First-principles data

NiI2 (R-3m), at 3 GPa by DFT-LDA -> magnetization M 0.4 μB/atom
Cr2Cl3I3 (Amm2) by DFT (PBE) -> magnetization M 0.8 μB/atom
Fe2IrPdNi4 (Pmmm) by DFT (PBEsol) -> magnetization M 1.2 μB/atom
V<sub>3</sub>TiO<sub>8</sub> (P2/m), at 10 GPa by DFT (PBEsol) -> magnetization M 0.2 μB/atom
Zr2CrB2 (P4/mbm), +1% biaxial strain in the (001) plane by DFT (PBEsol) (remark: not the ground state) -> magnetization M 0.2 μB/atom
Mg3NiO4 (Pm-3m) by HSE06 hybrid DFT -> magnetization M 0.0 μB/atom
Co<sub>4</sub>GeSn (P-6m2) by DFT (PBEsol) -> magnetization M 0.3 μB/atom
CrHfN<sub>2</sub> (P-6m2), fixed HfTiN<sub>2</sub> cell by LAK -> magnetization M 0.6 μB/atom
CdZnMn4O8 (F222) by LAK -> magnetization M 0.0 μB/atom
Al<sub>2</sub>TiLa<sub>3</sub>O<sub>9</sub> (P4/mmm) by DFT (PBEsol) (remark: doubtful) -> magnetization M 0.0 μB/atom
Bi2RuFeO6 (R3), -1.6% uniaxial strain along [0001] by DFT (PBE) (remark: doubtful) -> magnetization M 0.4 μB/atom
MoSrN<sub>2</sub> (P4/nmm), at 20 GPa by DFT-LDA -> magnetization M 0.1 μB/atom